DFT results

Formula, Space group, System, Theory, Remark, Formation energy E_f [eV]
Ga3Al3PAs5, Pm, "neutral Al interstitial, 24-atom cell, from the pure elements", DFT (r2SCAN), doubtful, 3.07
triniobium octabromide, -, "V_Br⁰ defect (site 2 of 4) in a sheet, Br-rich limit, 33-atom supercell", DFT (r2SCAN), -, 3.59
Ta4W3Mo4, #12, "V_W⁰ defect (next to 4 Mo, 2 Ta and 2 W), 44-atom supercell, referenced to the pure elements", r2SCAN+D3(BJ)-ATM, -, 4.37
Pb4SSeTe2, Pm, "neutral Pb vacancy (next to 1 S), 32-atom cell, from the pure elements", vdW-DF2, doubtful: it includes the strain energy of another functional's geometry, 1.26
PtSnS, #29, "Xe_i⁰ defect, 24-atom supercell, referenced to the pure elements", DFT-PBEsol, -, 9.46
BaCuAsS4, #82, "S_i⁰ defect, 28-atom supercell, referenced to the pure elements", r2SCAN+D3(BJ)-ATM, -, -0.27
W4Mo, #87, "W_Mo⁰ defect, W-rich limit, 25-atom supercell", hybrid DFT (HSE06), doubtful: it includes the strain energy of another functional's geometry, 0.03
In3Ga5As8, #6, "V_Ga⁰ defect (site 5 of 5), 32-atom supercell, referenced to the pure elements", PET-OMAD-S+D3(BJ) (machine-learned potential), -, 2.86
MgHf2Pd9, P4/mmm, "neutral Pd vacancy (site 4 of 4), 24-atom cell, from the pure elements", DFT-PBEsol, -, 1.93
CaLaAuCu, #216, "V_Au⁰ defect, 32-atom supercell, referenced to the pure elements", hybrid DFT (HSE06), doubtful: it includes the strain energy of another functional's geometry, 1.92
Nb4AsP3, Pc, "neutral As-on-P antisite (site 1 of 3), 32-atom cell, from the pure elements", r2SCAN+rVV10, -, 0.69
Ga6N2P3As, #156, "V_As⁰ defect, 48-atom supercell, referenced to the pure elements", MACE-MPA-0 (machine-learned potential), -, 1.32